{"compound": "SiClCH3(a) → SiCH3(a) + Cl(a) on the Si-terminated (110) face of Mo3Si", "method": "harmonic transition-state theory on r2SCAN+rVV10//rev-vdW-DF2", "remark": "the same calculation in rev-vdW-DF2 missed its lab check on barriers", "log10(k1/s⁻¹), forward step, T = 200 °C": 9.2, "log10(k1/s⁻¹), forward step, T = 300 °C": 9.9, "log10(k1/s⁻¹), forward step, T = 400 °C": 10.4, "base-10 logarithm of the per-site reverse rate constant in s⁻¹ at 300 °C and unit coverages": 8.9}
{"compound": "amorphous In-Ga oxide (In:Ga = 1:2)", "system": "O atom (bonded to 3 In and 1 Ga; 3.11 Å from the defect) at interstitial H (charge -1; as H on metal; nearest metals Ga at 1.5 Å, In at 3.0 Å, In at 3.0 Å, Ga at 3.1 Å and Ga at 3.2 Å)", "method": "LAK on r2SCAN geometries", "remark": "such values missed their lab check; a learned potential made the glass; usually not the lowest form at this charge", "¹⁷O QCC (C_Q) [MHz]": 1.50}
{"compound": "Zr-doped rutile TiO2 (1 Zr replacing Ti in 8 formula units)", "system": "(110) film at -2% biaxial strain, space group Imm2", "method": "HSE06 on r2SCAN+rVV10 geometries", "remark": "not checked against measurements; for one orientation of the dopants", "calculated bandgap energy [eV]": 3.54}
{"compound": "clean α-Al2O3(0001) surface", "system": "C atom (in C5H7O2; bonded to H and 2 C) of reacted acetylacetone (enol) (split into C5H7O2 (on Al) and H (on O)), adsorbed at a surface density of 0.73 × 10¹⁴ per cm²", "method": "HSE06 ΔSCF on r2SCAN+rVV10 geometries", "remark": "other products may be lower", "C 1s core ionization energy (relative to the vacuum level of the surface with no adsorbate, calibrated using one experimental peak) [eV]": 289.84}